crystal	space group	case	method	result
CdI2-type hafnium(IV) sulfide	-	sheared by +4.5% between the [1-100] and [11-20] axes	r2SCAN+D3(BJ)	ΔE vs. the undeformed cell 8.787 meV/atom; shear stress τ 2.795 GPa
MgS<sub>2</sub>	Pnnm, No. 58	-	GGA-PBEsol	polarization-averaged long-wavelength refractive index 2.384